Compound; Symmetry; Theory; Remark; Result
LaCuTeS; P2_1/c; r2SCAN+SOC; The undoped crystal's own electrons and holes change the coefficient by 10 μV/K or more up to 10¹⁸ per cm³ at 600 K and up to 10¹⁹ at 900 K, and the second set's often at heavier doping and lower temperature too. Those values hang on the gap, and on giving electrons and holes the same relaxation time. r2SCAN usually makes a gap too narrow. HSE06 gives these bands a gap of 0.87 eV; "thermoelectric power of the undoped crystal along its least conducting principal axis at 300 K 495 uV/K; thermoelectric power of the undoped crystal along its least conducting principal axis at 600 K 282 uV/K; thermoelectric power of the undoped crystal along its least conducting principal axis at 900 K 199 uV/K"
AuP; Imma; HSE06+SOC; -; intrinsic Seebeck coefficient at 900 K -283 uV/K
CaSn2O4; Imma; r2SCAN+SOC; -; intrinsic Seebeck coefficient at 900 K -235 uV/K
BeZnGe2As4; I-4; r2SCAN+SOC; The undoped crystal's own electrons and holes change the coefficient by 10 μV/K or more up to 10¹⁸ per cm³ at 900 K, and the second set's often at heavier doping and lower temperature too. Those values hang on the gap, and on giving electrons and holes the same relaxation time. r2SCAN usually makes a gap too narrow. HSE06 gives these bands a gap of 1.20 eV; "intrinsic Seebeck coefficient at 600 K -128 uV/K; intrinsic Seebeck coefficient at 900 K -62 uV/K"
MgPt3O6; Cmmm; r2SCAN+SOC; The undoped crystal's own electrons and holes change the coefficient by 10 μV/K or more up to 10¹⁹ per cm³ at 600 K and up to 10²⁰ at 900 K, and the second set's often at heavier doping and lower temperature too. Those values hang on the gap, and on giving electrons and holes the same relaxation time. r2SCAN usually makes a gap too narrow. HSE06 gives these bands a gap of 1.21 eV; "intrinsic Seebeck coefficient along the c axis at 300 K 805 uV/K; intrinsic Seebeck coefficient along the c axis at 600 K 417 uV/K; intrinsic Seebeck coefficient along the c axis at 900 K 286 uV/K"
K2Cu2ThS4; C2/m; HSE06+SOC; -; intrinsic Seebeck coefficient at 900 K -204 uV/K
Ag2GeSiTe4; Fmm2; HSE06+SOC; -; "intrinsic Seebeck coefficient along the c axis at 300 K -134 uV/K; intrinsic Seebeck coefficient along the c axis at 600 K -74 uV/K; intrinsic Seebeck coefficient along the c axis at 900 K -63 uV/K"
ZrSe2; R-3m; r2SCAN+SOC; The undoped crystal's own electrons and holes change the coefficient by 10 μV/K or more up to 10¹⁹ per cm³ at 600 K and up to 10¹⁹ at 900 K, and the second set's often at heavier doping and lower temperature too. Those values, of which some even have their sign reversed, hang on the gap, and on giving electrons and holes the same relaxation time. r2SCAN usually makes a gap too narrow. HSE06 gives these bands a gap of 0.71 eV; "intrinsic Seebeck coefficient at 300 K 53 uV/K; intrinsic Seebeck coefficient at 600 K -23 uV/K; intrinsic Seebeck coefficient at 900 K -40 uV/K"